## TlS (space group I4/mcm), on the lattice of TlSe
B3LYP results
calculated smallest direct gap: 2.132 eV
measured: unstrained TlS (α-NaFeO2 type, R-3m): optical gap 1.0 eV (normal conditions, approximate, optical absorption)

## monoclinic GaIn<sub>3</sub>SeTe<sub>3</sub> (space group Cm, #8), uniaxial strain ∥ [010]: +0.75%
PBEsol results
calculated band gap: 0.00 eV

## tetragonal calcium magnesium gold nitride Ca<sub>2</sub>MgAuN (space group P4/mmm, #123)
LDA results
lowest optical phonon at the zone centre (negative if imaginary): 65.61 cm⁻¹

## monoclinic CdF<sub>2</sub>H<sub>4</sub>O<sub>2</sub> (space group C2/m, #12)
r²SCAN+rVV10 results
volume: 9.4 Å³ per atom

## W3VSe8 (space group P-6m2), -0.8% biaxial strain in the (10-10) plane
rev-vdW-DF2 results
volume: 20.3 Å³ per atom

## tetragonal cesium sodium bromide CsNaBr<sub>2</sub> (space group P4/nmm, #129), (001) biaxial strain, ε = -0.75%
r2SCAN results
energy relative to the unstrained cell: 0.601 meV/atom
mean in-plane stress, positive in tension: -0.303 GPa

## tetragonal manganese mononitride (MnN) (space group I4/mmm, #139), (100) biaxial strain, ε = -1%
PBEsol+DMFT results
largest lasting moment of a d shell in the paramagnet: 3.139 μB
largest instantaneous moment of a d shell: 3.420 μB

## trigonal GeInP (space group P3m1, #156)
PBEsol results
volume: 24.6 Å³ per atom

## rhombohedral HfS<sub>3</sub>SeW (space group R3m, #160), constrained to the TiWS<sub>3</sub>Se lattice
r²SCAN+D3(BJ) results
mean distance to the nearest neighbour: 2.470 Å
mean distance from the Hf site to its 6 nearest neighbours: 2.488 Å

## orthorhombic AsGa<sub>2</sub>Sb (space group Amm2, #38)
PBEsol results
volume: 25.6 Å³ per atom

## trigonal Sc<sub>2</sub>CuAl<sub>3</sub> intermetallic (space group P3m1, #156), constrained to the Sc<sub>2</sub>CuGa<sub>3</sub> lattice
PET-OMAD-S (machine-learned potential) results
bulk modulus: 99 GPa

## monoclinic lutetium gold arsenide LuAu<sub>3</sub>As<sub>2</sub> (space group C2/m, #12), at 10 gigapascals
r2SCAN results
volume: 18.5 Å³ per atom

## trigonal AsN<sub>5</sub>Sc<sub>6</sub> (space group P31m, #157), (0001) biaxial strain, ε = +0.5%
HSE06 results
lattice constant a: 6.370 Å
lattice constant c: 5.397 Å
density: 3.631 g/cm³
mean distance to the nearest neighbour: 2.131 Å
shortest distance from As to its first shell of neighbours: 2.567 Å
longest distance from As to its first shell of neighbours: 2.737 Å

## trigonal titanium vanadium tin sulfide TiVSn<sub>2</sub>S<sub>8</sub> (space group P-3m1, #164), (0001) biaxial strain, ε = -3.6%
PBEsol+SOC results
calculated band gap: 0.00 eV

## ScMn5 (space group P6/mmm), on the lattice of ScCo5
r2SCAN results
net moment: 0.84 μB per atom

## Ge2Te5 (space group C2/m), +3.6% shear strain between [100] and [010]
HSE06 results
calculated band gap: 0.75 eV